monoclinic hafnium dioxide, complex formed by a lanthanum atom occupying a hafnium lattice site and an yttrium atom occupying a hafnium lattice site, -1 charge state, S = 1/2, symmetry close to C1 by HSE06 (remark: this charge is never the stable one) → net unpaired spin on all hafnium atoms combined -0.02 electrons, net unpaired spin on all lanthanum atoms combined 0.03 electrons, net unpaired spin on all oxygen atoms combined 0.99 electrons, net unpaired spin on all yttrium atoms combined -0.01 electrons
ordered Hf0.5Zr0.5O2 (Pc, No. 7), complex formed by a strontium atom occupying a hafnium lattice site and a tantalum atom occupying a hafnium lattice site, polar orthorhombic phase, alternating Hf/Zr (001) layers, charge state 0, S = 1/2, approximately C1 symmetry by r2SCAN on HSE06 geometries (remark: this charge is never the stable one) → net unpaired spin on all hafnium atoms combined -0.02 electrons, net unpaired spin on all oxygen atoms combined 1.00 electrons, net unpaired spin on all strontium atoms combined 0.02 electrons, net unpaired spin on all tantalum atoms combined 0.00 electrons, net unpaired spin on all zirconium atoms combined -0.01 electrons